According to RPBE + defect scattering theory, the rearranged configuration of C initially on the Al site in Nb3Al (triniobium aluminide) (Pm-3n) (remark: not checked against measurements; the lattice has imaginary phonons in one or more functionals; may not be converged with the cell's size; a host atom left its site as it relaxed; probably only metastable against splitting into two defects) has a dilute-limit defect resistivity per at.% of 53.5 μΩ cm per at.%.

At the LAK + defect scattering theory level, C at a vacancy of Au near Au on Al's site in Au-Al compound AuAl (P2_1/m) (replacing one 2e Al atom whose nearest neighbor is Au at 2.59 Å, cell with β = 92°) (remark: not checked against measurements; less reliable, as a host atom has left its site; may depend on the cell's size) shows an average residual resistivity per at.% over crystal directions, dilute limit of 44.2 μΩ cm per at.%.

According to r2SCAN + defect scattering theory, interstitial N next to a vacancy of Mo in Al5Mo (R-3c) (remark: not checked against measurements; probably only metastable against splitting into two defects) has an average residual resistivity per at.% over crystal directions, dilute limit of 85.4 μΩ cm per at.%, an a-axis residual resistivity per atomic percent in the dilute limit of 89.1 μΩ cm per at.% and a c-axis residual resistivity per atomic percent in the dilute limit of 78.0 μΩ cm per at.%.

At the RPBE + defect scattering theory level, one excess Ti atom in TiSi (titanium monosilicide) (Pnma) (having replaced one Si by kick-out, that Si pushed off its site) (remark: not checked against measurements; only the initial slope, as a whole at.% may add far less; less reliable, as a host atom has left its site; it's magnetic in only some functionals) shows an average residual resistivity per at.% over crystal directions, dilute limit of 118 μΩ cm per at.%.

According to LAK + defect scattering theory, the fluorine interstitial in Cu-Al compound CuAl (C2/m) (one host Cu atom dislodged from its regular site, lattice angle β of 125°) (remark: not checked against measurements; less reliable, as a host atom has left its site) has an average residual resistivity per at.% over crystal directions, dilute limit of 14.7 μΩ cm per at.%.

At the r2SCAN + defect scattering theory level, Ge on Si's site near Si on Ni's site in NiSi2 (nickel disilicide) (Fm-3m) (remark: not checked against measurements; the real crystal may never be dilute in its defects) shows a dilute-limit defect resistivity per at.% of 16.6 μΩ cm per at.%.

At the PBEsol + defect scattering theory level, a pair made of the hydrogen interstitial and a niobium vacancy in Al3Nb (niobium trialuminide) (I4/mmm) (Strukturbericht D0_22) (remark: not checked against measurements; only the initial slope, as a whole at.% may add far less; may not be converged with the cell's size) shows an average residual resistivity per at.% over crystal directions, dilute limit of 68.3 μΩ cm per at.%.

At the PBEsol + defect scattering theory level, Cl on Si's site near Si on Ti's site in Ti5Si3 (pentatitanium trisilicide) (P6_3/mcm) (one Ti(4d) atom replaced) (remark: not checked against measurements; only the initial slope, as a whole at.% may add far less; probably only metastable against splitting into two defects) shows an average residual resistivity per at.% over crystal directions, dilute limit of 91.1 μΩ cm per at.%.

At the LAK + defect scattering theory level, Cl on Si's site near Si on Zr's site in ZrSi2 (zirconium disilicide) (Cmcm) (remark: not checked against measurements; less reliable, as a host atom has left its site; another form has nearly the same energy) shows an average residual resistivity per at.% over crystal directions, dilute limit of 113 μΩ cm per at.%.

At the RPBE + defect scattering theory level, a pair made of the boron interstitial and a tantalum vacancy in TaSi2 (tantalum disilicide) (P6_222) (in a hole beside the vacant site) (remark: not checked against measurements) shows an average residual resistivity per at.% over crystal directions, dilute limit of 74.5 μΩ cm per at.%.

At the r2SCAN + defect scattering theory level, oxygen displaced off-center from the silicon lattice site in NiSi (nickel monosilicide) (Pnma) (remark: not checked against measurements) shows an average residual resistivity per at.% over crystal directions, dilute limit of 27.5 μΩ cm per at.%, an a-axis residual resistivity per atomic percent in the dilute limit of 18.7 μΩ cm per at.% and a c-axis residual resistivity per atomic percent in the dilute limit of 31.9 μΩ cm per at.%.

At the RPBE + defect scattering theory level, interstitial O next to a vacancy of Hf in Hf2Si (I4/mcm) (remark: not checked against measurements) shows an average residual resistivity per at.% over crystal directions, dilute limit of 90.3 μΩ cm per at.%.

At the RPBE + defect scattering theory level, O at a vacancy of Cu near Cu on Al's site in Cu2Al3 (P-3m1) (replacing one 2d Al atom) (remark: not checked against measurements) shows an average residual resistivity per at.% over crystal directions, dilute limit of 25.5 μΩ cm per at.%.

According to PBEsol + defect scattering theory, interstitial C next to a vacancy of Zr in Zr3Al (Pm-3m) (remark: not checked against measurements; probably only metastable against splitting into two defects) has a dilute-limit defect resistivity per at.% of 49.7 μΩ cm per at.%.

At the PBEsol + defect scattering theory level, a pair made of the carbon interstitial and a copper vacancy in Cu-Al compound Cu3Al (Pmmn) (Cu(4e) vacancy, axes chosen with b > a) (remark: not checked against measurements) shows an average residual resistivity per at.% over crystal directions, dilute limit of 12.6 μΩ cm per at.%.

At the PBEsol + defect scattering theory level, a pair made of the oxygen interstitial and an yttrium vacancy in YSi (yttrium monosilicide) (Cmcm) (in a hole beside the vacant site) (remark: not checked against measurements; probably only metastable against splitting into two defects) shows an average residual resistivity per at.% over crystal directions, dilute limit of 75.4 μΩ cm per at.%.